{"compound": "ScReAl", "space_group": "No. 74", "method": "PBEsol", "ΔHf [eV atom⁻¹]": -0.4}
{"compound": "Ge2SbP3", "space_group": "No. 62", "system": "temperature: 300, carriers: holes, doping: 19", "method": "r2SCAN", "polar optical phonon scattering rate of holes in the pure crystal at 300 K [per ps]": 8.3, "deformation potential constant for holes [eV]": 2.4, "AMSET input high-frequency relative permittivity": 9.7, "εs (AMSET input)": 10.6, "effective PO phonon energy ħω_PO [meV]": 32}
{"compound": "heazlewoodite (Ni3S2)", "method": "r²SCAN, from the optical spectrum", "ωp,intra [eV]": 3.18}
{"compound": "Ba2Cd2P", "space_group": "No. 166", "method": "r2SCAN", "theoretical band gap Eg [eV]": 0.0}
{"compound": "Pt5PbGe", "space_group": "No. 123", "method": "isotropic Eliashberg theory in PBEsol", "superconducting transition temperature from isotropic Eliashberg theory [K]": 0.0}
{"compound": "Na2NiRuAs2", "space_group": "No. 115", "method": "r2SCAN", "remark": "the magnetic order is undecided", "site magnetic moment (max.) [μB]": 0.34, "net magnetization [T]": 0.08, "absolute DOS spin polarization at EF [%]": 35, "min(E_non-FM) − EFM [meV per magnetic atom]": 1.6}
{"compound": "PdZr2Se2S4", "space_group": "No. 12", "method": "r²SCAN+rVV10", "ΔHf [eV atom⁻¹]": -1.1}
{"compound": "double perovskite Tl2NiMnO6", "method": "r²SCAN+U", "electron DOS mass [m₀]": 0.20, "smallest vertical gap to the next band up among states near the conduction band edge [eV]": 0.85, "m*e along the lightest axis [m₀]": 0.30, "electron effective mass in the heaviest direction [m₀]": 0.31, "interband spacing to the next-higher band at the electron band edge [eV]": 0.96, "DOS effective mass md* for holes [m₀]": 1.33}